Simulation summary

Cd3Mg2STe4 (R3m) / HSE06 / volume 32.5 Å3/atom